Simulation summary

orthorhombic Ti3HfCN (#38) was studied in PET-MAD-S 1.6 (machine-learned potential) (remark: without LO-TO splitting), where its ω_max(Γ) equals 646 1/cm.
tetragonal GaMnLa (#129) was studied in DFT-r2SCAN (remark: not the ground state; doubtful; without LO-TO splitting), where its ω_max(Γ) equals 195 1/cm.